DFT results

* BiRhS [P213, No. 198]: r2SCAN linear pressure coefficient of Eg 10.5 meV/GPa, calculated derivative of the band gap with respect to ln V -1.25 eV, calculated slope of the minimum direct gap vs. ln(V/V0) -0.59 eV, bulk modulus 119 GPa
* K3NaIr2O9 [P63/mmc, No. 194]: r2SCAN heat of formation -1.22 eV atom⁻¹
* Sr2Au6Si3 [P-62m]: r2SCAN 5d-projected electron count per Au site in the occupied bands 9.7, band center ε_5d − EF of occupied Au states -5.01 eV, 3p-projected electron count per Si site in the occupied bands 3.3, band center ε_3p − EF of occupied Si states -3.52 eV
* RbBaUO4 [I4mm]: r2SCAN+U ⟨q_Bader⟩(Rb) 0.83 e, ⟨q_Bader⟩(Ba) 1.59 e, ⟨q_Bader⟩(U) 2.76 e, ⟨q_Bader⟩(O) -1.29 e
* Sr2La2MgRuO8 [P4/mmm, No. 123]: r2SCAN nearest-neighbour bond length d(Mg–O) 1.94 Å, nearest-neighbour bond length d(Ru–O) 1.94 Å, nearest-neighbour bond length d(Sr–O) 2.34 Å, nearest-neighbour bond length d(La–O) 2.51 Å
* Al3S3I [Pnma, No. 62]: r2SCAN+rVV10 3p-projected electron count per Al site in the occupied bands 1.7, 3p-projected electron count per S site in the occupied bands 4.7, S 3p-band center vs. VBM (occupied states) -4.02 eV, 5p-projected electron count per I site in the occupied bands 5.3, I 5p-band center vs. VBM (occupied states) -2.21 eV
* nickel carbide [P6322, No. 182]: r2SCAN elastic constant C11 328 GPa, elastic constant C12 190 GPa, elastic constant C13 185 GPa, elastic constant C33 315 GPa, elastic constant C44 102 GPa
* Sr2PdSn [Amm2], 119Sn Mössbauer spectrum: r2SCAN δIS (Sn, rel. to CaSnO3 or SnO2) 1.88 mm/s, ΔEQ(Sn) 0.69 mm/s, principal component of the electric field gradient at the tin site -8.26 ×10²¹ V/m², electric field gradient asymmetry η at the tin nucleus 0.25